DFT results

orthorhombic O6Ti2W (space group C222, orthorhombic) was studied in optB88-vdW, where its density of states within about 0.4 eV of the Fermi level equals 0.494 states/eV per atom, its spin polarisation near the Fermi level equals 5.35 % and its largest spin moment on one atom equals 0.528 μB. Ga4TeSe2S (space group P2/m) was studied in GW (G0W0@r2SCAN), where its calculated band gap equals 2.06 eV. Within rev-vdW-DF2, trigonal As2Br6La6Sb (space group P-31m, trigonal) is found to have a volume of 33.0 Å³ per atom. Within r2SCAN+D3(BJ), I(Se) (site 2 of 3) in orthorhombic SSe3W2 (space group Imm2, orthorhombic) (with 16.7% iodine) is found to have a calculated widest gap near the Fermi level of 0.591 eV and a calculated gap between filled and empty levels of 0.000 eV. rhombohedral Co3Ge2Zn2 (space group R-3m, rhombohedral) was studied in DFT-PBEsol, where its density of states within about 0.4 eV of the Fermi level equals 0.700 states/eV per atom. tetragonal BaO6Ru2Sr (space group I-42m, tetragonal) was studied in r2SCAN+D3(BJ), where its density of states within about 0.4 eV of the Fermi level equals 0.296 states/eV per atom, its spin polarisation near the Fermi level equals -67.75 % and its largest spin moment on one atom equals 1.257 μB. trigonal F9GaSc2 (space group P-3m1, trigonal) was studied in DFT-PBEsol, where its bulk modulus equals 104 GPa. Within DFT-r2SCAN, a neutral Zn vacancy (site 2 of 3) in Mg3Zn3S4Se2 (space group Cm) (36-atom cell, from the pure elements) is found to have a defect formation energy of 4.12 eV. Within HSE12s, hexagonal Al3Hf3Pd2 (space group P-62m, hexagonal) is found to have a volume of 18.4 Å³ per atom. A (100)-oriented film of GeIrLa2 (thickness: approx. 11 Å, indexing: ordered cell, substitution: Y for outermost La) was studied in DFT-r2SCAN, where its work function equals 3.43 eV. Within r2SCAN+SOC, neutral V(Ca) in tetragonal CaGa2Pt2 (space group P4/nmm, tetragonal) (30-atom cell, chemical potentials of the pure elements) (remark: doubtful: it includes the strain energy of another functional's geometry) is found to have a defect formation energy of 3.45 eV. Ta3Nb2N5 (space group P-6m2) was studied in mBEEF, where its density of states within about 0.4 eV of the Fermi level equals 0.095 states/eV per atom. Ag5BiTe6 (space group C2/m) was studied in TM, where its density of states within about 0.4 eV of the Fermi level equals 0.526 states/eV per atom. Within DFT-HSE06, Zn substituting for Al in HfFePtAl (space group F-43m) (1 in 8) (remark: doubtful) is found to have a substitution energy of -1.23 eV. Li12Ta3BiO16 (space group R3m) was studied in DFT-HSE06, where its calculated band gap equals 4.35 eV. Neutral H(i) in cubic LaO12Ta4 (space group Im-3m, cubic) (34-atom cell, chemical potentials of the pure elements) was studied in DFT-HSE06 (remark: doubtful: it includes the strain energy of another functional's geometry), where its defect formation energy equals 2.41 eV.